DFT results

| Compound | Symmetry | Method | Result |
|---|---|---|---|
| tetragonal RuRh2Pd | P4/mmm, #123 | DFT (r2SCAN) | mass density 12.29 g/cc; average nearest-neighbour interatomic distance 2.654 angstrom; unit-cell edge length a 2.692 angstrom; c-axis lattice parameter 7.702 angstrom; mean bond length between the Pd site and its 12 nearest neighbours 2.748 angstrom |
| orthorhombic ScAgHfS4 | Imma, #74 | DFT (r2SCAN) | mass density 4.982 g/cc; average nearest-neighbour interatomic distance 2.517 angstrom; unit-cell edge length a 7.531 angstrom; length of lattice vector b 7.589 angstrom; c-axis lattice parameter 10.72 angstrom; mean bond length between the Hf site and its 6 nearest neighbours 2.554 angstrom |
| trigonal C2V3Mo | P-3m1, #164 | DFT (r2SCAN) | mass density 6.740 g/cc; average nearest-neighbour interatomic distance 2.036 angstrom; unit-cell edge length a 5.854 angstrom; c-axis lattice parameter 4.530 angstrom; average nearest-neighbor distance around V (CN = 3) 2.032 angstrom; average nearest-neighbor distance around Mo (CN = 3) 2.071 angstrom |
| trigonal Cs6OSe2 | P-3m1, #164 | DFT (r2SCAN) | mass density 4.632 g/cc; average nearest-neighbour interatomic distance 3.027 angstrom; unit-cell edge length a 8.038 angstrom; c-axis lattice parameter 6.224 angstrom; mean bond length between the Se site and its 12 nearest neighbours 3.920 angstrom |
| Li2ThPbSe4 | P2/m | DFT (r2SCAN) | mass density 6.241 g/cc; average nearest-neighbour interatomic distance 2.889 angstrom; unit-cell edge length a 6.935 angstrom; length of lattice vector b 4.248 angstrom; c-axis lattice parameter 7.387 angstrom; β angle of the conventional unit cell 109.9 degrees |
| hexagonal ScTeH | P-6m2, #187 | DFT (r2SCAN) | mass density 5.732 g/cc; average nearest-neighbour interatomic distance 2.454 angstrom; unit-cell edge length a 3.800 angstrom; c-axis lattice parameter 4.021 angstrom; mean bond length between the Te site and its 12 nearest neighbours 2.976 angstrom |
| cubic TiRuTe | F-43m, #216 | DFT (r2SCAN) | mass density 8.070 g/cc; average nearest-neighbour interatomic distance 2.644 angstrom; unit-cell edge length a 6.106 angstrom; mean bond length between the Ru site and its 8 nearest neighbours 2.644 angstrom |
| Pt5Ga | C2/m | DFT (r2SCAN) | mass density 19.14 g/cc; average nearest-neighbour interatomic distance 2.680 angstrom; unit-cell edge length a 11.98 angstrom; length of lattice vector b 2.822 angstrom; c-axis lattice parameter 5.553 angstrom; β angle of the conventional unit cell 105.1 degrees |